Computed values

[r²SCAN+SOC] La2Au3GaAl4 [P-4m2], neutral Al vacancy (site 3 of 3), 30-atom cell, from the pure elements (remark: doubtful: it includes the strain energy of another functional's geometry): E_f = 1.7 eV
[BEEF-vdW] Rh₅Sn [Cmmm, no. 65], neutral tin vacancy (VSn), 36-atom cell, Rh-rich (remark: doubtful: it includes the strain energy of another functional's geometry): E_f = 1.8 eV
[GGA-PBEsol] AuHS [Aem2], neutral S-on-Au antisite, 48-atom cell, from the pure elements (remark: doubtful: it includes the strain energy of another functional's geometry): E_f = 1.1 eV
[DFT-LDA] Mg₉In₂Sn [P4/mmm, no. 123], neutral magnesium vacancy (VMg) (site 4 of 4), 24-atom cell, from the pure elements: E_f = 0.8 eV
[PET-OMat-S (machine-learned potential)] PtSnTa₂Se₈ [P3m1, no. 156], neutral tantalum vacancy (VTa) (site 1 of 2), 36-atom cell, from the pure elements (remark: doubtful: it includes the strain energy of another functional's geometry): E_f = 2.9 eV
[r²SCAN] MgMn2SnO6 [R3], neutral Mn vacancy (site 1 of 2), 40-atom cell, from the pure elements: E_f = 4.0 eV
[HSE] Pt₅Cu₃ [R3̄m, no. 166], neutral platinum vacancy (VPt) (site 1 of 3), 32-atom cell, Cu-rich (remark: doubtful: it includes the strain energy of another functional's geometry): E_f = 1.4 eV
[vdW-DF2] In5GaSe3S3 [P1], neutral Se-on-S antisite (site 3 of 3), 36-atom cell, from the pure elements (remark: doubtful: it includes the strain energy of another functional's geometry): E_f = 0.4 eV
[WC] Sr2LaMn2O7 [I4mm], neutral O vacancy (site 2 of 5), 48-atom cell, from the pure elements (remark: doubtful: it includes the strain energy of another functional's geometry): E_f = 3.6 eV
[vdW-DF-C09] BaAu3Si [I4mm], neutral Ba interstitial, 25-atom cell, from the pure elements (remark: doubtful: it includes the strain energy of another functional's geometry): E_f = 1.8 eV
[r²SCAN] LaRh₄Ge₂ [P4₂/mnm, no. 136], neutral rhodium vacancy (VRh), 28-atom cell, from the pure elements: E_f = 1.9 eV
[vdW-DF-C09] Sr₂Ca₂Zn₃ [R3̄m, no. 166], neutral calcium interstitial (Caᵢ), 28-atom cell, from the pure elements (remark: doubtful: it includes the strain energy of another functional's geometry): E_f = -0.7 eV